Calculated properties

Formula; Space group; System; Theory; Remark; Result
Li₂InPTe; #123; -; GGA-PBEsol; -; min. optical phonon freq. at Γ (imag. as negative) -41.78 cm⁻¹
TaNbN₂; #25; -; PET-MAD-S 1.6 (machine-learned potential); -; min. optical phonon freq. at Γ (imag. as negative) 189.1 cm⁻¹
SrAl₂Si₂; #164; uniaxial ε_[0001] = +2%, ε⊥ = 0; GGA-PBEsol; -; min. optical phonon freq. at Γ (imag. as negative) 104.8 cm⁻¹
cubic cadmium zirconate; -; -; GGA-PBEsol; -; min. optical phonon freq. at Γ (imag. as negative) -252.1 cm⁻¹
Ba₃Mg₂Zr₃Sb₁₀; #38; -; PET-MAD-S 1.6 (machine-learned potential); -; min. optical phonon freq. at Γ (imag. as negative) -28.12 cm⁻¹
InAl₂P₃; #156; under an applied pressure of 2 GPa; GGA-PBE; -; "min. optical phonon freq. at Γ (imag. as negative) 63.52 cm⁻¹; average high-frequency dielectric constant 8.826"
Ni₃SeO₆; #146; -; GGA-PBEsol; not the ground state; min. optical phonon freq. at Γ (imag. as negative) 153.4 cm⁻¹
In₃AlBi₄; #156; -; GGA-PBEsol; -; min. optical phonon freq. at Γ (imag. as negative) 18.11 cm⁻¹
Mg2AsH; P4/mmm; -; GGA-PBEsol; -; min. optical phonon freq. at Γ (imag. as negative) 108.2 cm⁻¹
wurtzite AlSb; P63mc; at 0.5 GPa; MACE-MPA-0 (machine-learned potential); -; min. optical phonon freq. at Γ (imag. as negative) 52.66 cm⁻¹
wurtzite ZnS; P63mc; -; r²SCAN; doubtful; min. optical phonon freq. at Γ (imag. as negative) 92.82 cm⁻¹
NaBiO₂; #166; -; GGA-PBE; -; min. optical phonon freq. at Γ (imag. as negative) -32.78 cm⁻¹